Computed values

With DFT-PBEsol, we obtain for tetragonal hafnium molybdenum germanide (Hf2MoGe2) (P4/mbm) a formation energy per atom of -0.68 eV per atom.
Calculations on Fe12Pd3Pt (Im-3m) with MACE-MPA-0 (machine-learned potential) yield a formation energy per atom of 0.03 eV per atom.
Calculations on monoclinic intermetallic Ba3Zn4Ga2 (C2/m) with MACE-MPA-0 (machine-learned potential) yield a formation energy per atom of -0.27 eV per atom.
With optB88-vdW, we obtain for orthorhombic WRb2ClI2Br3 (Fmm2) (remark: doubtful: it includes the strain energy of another functional's geometry) a formation energy per atom of -1.29 eV per atom.
With DFT-PBEsol, we obtain for monoclinic Ba2SiSe3S (P2_1) a formation energy per atom of -1.53 eV per atom.
Calculations on monoclinic In6TeS3Se2 (Cm) with r²SCAN+D3(BJ) yield a formation energy per atom of -0.66 eV per atom.
With MS-B86bl, we obtain for tetragonal intermetallic IrCo2Ni2Al5 (P4mm) (remark: doubtful: it includes the strain energy of another functional's geometry) a formation energy per atom of -0.73 eV per atom.
Calculations on monoclinic In7N2P3As2 (Cm) with DFT-r2SCAN yield a formation energy per atom of -0.19 eV per atom.
With PBEsol+D3, we obtain for orthorhombic Bi3Sb5O4S8 (Imm2) (remark: doubtful: it includes the strain energy of another functional's geometry) a formation energy per atom of -0.74 eV per atom.
Calculations on orthorhombic calcium silver nitride (Ca2AgN) (Cmcm) with DFT-HSE06 (remark: doubtful: it includes the strain energy of another functional's geometry) yield a formation energy per atom of -0.57 eV per atom.
Calculations on monoclinic intermetallic VAu (P2_1/m) with DFT-HSE06 (remark: doubtful: it includes the strain energy of another functional's geometry) yield a formation energy per atom of 0.01 eV per atom.
Calculations on orthorhombic intermetallic Hf2ZrPt3Al3 (Amm2) with DFT-PBEsol yield a formation energy per atom of -1.05 eV per atom.